Simulation summary

Ga4NPAs2 (Amm2), neutral As vacancy (V_As), 32-atom supercell, elemental reference states by LDA (remark: doubtful: it includes the strain energy of another functional's geometry) -> ΔE_f 1.98 eV
yttrium scandium indium nitride (Y3Sc2InN6) (P2/m), neutral antisite Sc on the Y sublattice (Sc_Y) (site 2 of 2), 24-atom supercell, elemental reference states by MS2 (remark: doubtful: it includes the strain energy of another functional's geometry) -> ΔE_f -0.48 eV
ordered In0.375Ga0.625P (Pmm2), neutral P vacancy (V_P) (site 4 of 6), 32-atom supercell, elemental reference states by PBEsol -> ΔE_f 3.15 eV
intermetallic BaPtAl6 (P4/mmm), neutral H in an interstitial position (H_i), 32-atom supercell, elemental reference states by r²SCAN -> ΔE_f 0.07 eV
MnTi3C2As2 (P3m1), neutral As self-interstitial (As_i), 32-atom supercell, elemental reference states by HSE06 (remark: doubtful: it includes the strain energy of another functional's geometry) -> ΔE_f 6.48 eV
HfWMo2Si8 (Cmmm), neutral C interstitial, 24-atom cell, from the pure elements by MACE-MPA-0 (machine-learned potential) -> ΔE_f 3.04 eV
copper indium sulfide (CuInS2) (R3m), neutral antisite Cu on the In sublattice (Cu_In), 28-atom supercell, elemental reference states by PBEsol -> ΔE_f 0.16 eV
hafnium zirconium palladium arsenide (HfZr2Pd4As4) (P1), neutral antisite As on the Zr sublattice (As_Zr) (15-fold site), 33-atom supercell, elemental reference states by HSE06 (remark: doubtful: it includes the strain energy of another functional's geometry) -> ΔE_f 3.79 eV
intermetallic Sr2MgPt4Ga3 (P-4m2), neutral antisite Pt on the Mg sublattice (Pt_Mg), 40-atom supercell, elemental reference states by rMS-RPBEl (remark: doubtful: it includes the strain energy of another functional's geometry) -> ΔE_f 0.69 eV
lead tin telluride (PbSn4Te5) (C2/m), neutral Sn vacancy (V_Sn) (site 1 of 2), 30-atom supercell, elemental reference states by r²SCAN -> ΔE_f 0.60 eV
Ba2SiS4 (P2_1/m), neutral Ba vacancy (V_Ba) (8-fold site), 28-atom supercell, elemental reference states by PBEsol (remark: doubtful) -> ΔE_f 7.26 eV
As2Te3, neutral As vacancy (V_As) in a sheet, supercell of 35 atoms, under arsenic-rich conditions by WC (remark: doubtful: it includes the strain energy of another functional's geometry) -> ΔE_f 2.11 eV
K2FeGeTe4 (I-42m), neutral K vacancy, 32-atom cell, from the pure elements by r2SCAN+rVV10 -> ΔE_f 2.27 eV
Sn5Ge4Si7 (Pm), neutral Sn vacancy (next to 1 Ge, 2 Si and 1 Sn), 32-atom cell, from the pure elements by HSE06 (remark: doubtful: it includes the strain energy of another functional's geometry) -> ΔE_f 1.22 eV
Ag2CdSiSeTe3 (Cm), neutral Si vacancy, 32-atom cell, from the pure elements by r2SCAN+SOC (remark: doubtful: it includes the strain energy of another functional's geometry) -> ΔE_f 2.46 eV
intermetallic Ti5Cu2Al3 (P-1), neutral antisite Cu on the Ti sublattice (Cu_Ti) (next to 8 Al and 4 Ti), 30-atom supercell, elemental reference states by r²SCAN -> ΔE_f 0.83 eV
Ga3AlPAs3 (Pc), neutral Ga self-interstitial (Ga_i), 32-atom supercell, elemental reference states by MACE-MPA-0 (machine-learned potential) -> ΔE_f 1.18 eV
TlIO3 (R3m), neutral antisite I on the Tl sublattice (I_Tl), 45-atom supercell, elemental reference states by HSE06 (remark: doubtful: it includes the strain energy of another functional's geometry) -> ΔE_f 3.83 eV
indium gallium aluminum phosphide (InGa5Al2P8) (Pm), neutral H in an interstitial position (H_i), 32-atom supercell, elemental reference states by PET-MAD-S 1.6 (machine-learned potential) -> ΔE_f 1.28 eV
PtPdNi2 (Cm), neutral Pt vacancy, 36-atom cell, from the pure elements by r2SCAN+rVV10 (remark: doubtful: it includes the strain energy of another functional's geometry) -> ΔE_f 1.86 eV
Ta2NbMoB4 (Amm2), neutral B vacancy (site 3 of 3), 24-atom cell, from the pure elements by r²SCAN -> ΔE_f 2.22 eV
calcium ruthenium bismuth oxide (CaRuBi2O8) (P2/m), neutral antisite Ca on the Bi sublattice (Ca_Bi), 24-atom supercell, elemental reference states by PBEsol -> ΔE_f -2.95 eV
GeSi5C5Sn (P2), neutral C vacancy (V_C) (site 2 of 3), 24-atom supercell, elemental reference states by PBEsol -> ΔE_f 1.03 eV
Li3SrNb4O12 (Im-3), neutral O vacancy, 40-atom cell, from the pure elements by HSE06 (remark: doubtful: it includes the strain energy of another functional's geometry) -> ΔE_f 6.36 eV
Ca3Y3AgS8 (R-3m), neutral Ag-on-Y antisite, 30-atom cell, from the pure elements by PBEsol -> ΔE_f 4.99 eV
barium titanium tin oxide (Ba2TiSnO6) (Fm-3m), neutral Ba vacancy (V_Ba), 30-atom supercell, elemental reference states by MACE-MPA-0 (machine-learned potential) -> ΔE_f 8.00 eV
zirconium antimonide (Zr2Sb) (I4/mmm), neutral Sb vacancy (V_Sb), supercell of 30 atoms, under zirconium-rich conditions by LDA (remark: doubtful: it includes the strain energy of another functional's geometry) -> ΔE_f 2.71 eV
titanium telluride (Ti3Te5) (P-1), neutral Ti vacancy (V_Ti) (site 3 of 4), supercell of 32 atoms, under tellurium-rich conditions by HSE06 (remark: doubtful: it includes the strain energy of another functional's geometry) -> ΔE_f 0.18 eV
ordered Sn0.25Si0.75 (P3m1), neutral Si self-interstitial (Si_i), supercell of 48 atoms, under silicon-rich conditions by PET-OMAD-S (machine-learned potential) -> ΔE_f 2.02 eV
Cd6SnO8 (Fm-3m), neutral Sn interstitial, 30-atom cell, from the pure elements by PBEsol -> ΔE_f 1.15 eV
In6Ga2P3As5 (P1), neutral P vacancy (V_P) (next to 2 Ga and 2 In), 32-atom supercell, elemental reference states by r²SCAN -> ΔE_f 2.95 eV
intermetallic Au12Ag3Zn (P4/mmm), neutral Ag vacancy (V_Ag) (site 1 of 2), 32-atom supercell, elemental reference states by LDA (remark: doubtful: it includes the strain energy of another functional's geometry) -> ΔE_f 1.52 eV